DFT results

Crystal & Space group & System & Theory & Remark & Result \\
\hline
3C-carborundum & F$\bar{4}$3m & Hf at the Si position, neutral, defect concentration 1 × 10²⁰ cm⁻³ & r2SCAN + T-matrix and Boltzmann transport & this method missed its lab check & mean phonon-defect scattering rate at 2 THz (force-constant perturbation only) 0.20 ns⁻¹; mean phonon-defect scattering rate at 3 THz (force-constant perturbation only) 1.1 ns⁻¹; mean phonon-defect scattering rate at 4 THz (force-constant perturbation only) 4.2 ns⁻¹; mean phonon-defect scattering rate at 6 THz (force-constant perturbation only) 47 ns⁻¹; mean phonon-defect scattering rate at 8 THz (force-constant perturbation only) 130 ns⁻¹; mean phonon-defect scattering rate at 12 THz (force-constant perturbation only) 29 ns⁻¹ \\
β-gallium sesquioxide & - & Sb at the Ga position, octahedral Ga site, +2 charge state, free-carrier scattering neglected, defect concentration 1×10²⁰ cm⁻³ & r2SCAN + T-matrix and Boltzmann transport & this method missed its lab check on dopants that give free carriers; the defect's scattering is probably a little low & mean phonon-defect scattering rate at 1.5 THz (force-constant perturbation only) 0.67 ns⁻¹; mean phonon-defect scattering rate at 2 THz (force-constant perturbation only) 3.7 ns⁻¹; mean phonon-defect scattering rate at 3 THz (force-constant perturbation only) 18 ns⁻¹; mean phonon-defect scattering rate at 4 THz (force-constant perturbation only) 47 ns⁻¹; mean phonon-defect scattering rate at 6 THz (force-constant perturbation only) 58 ns⁻¹ \\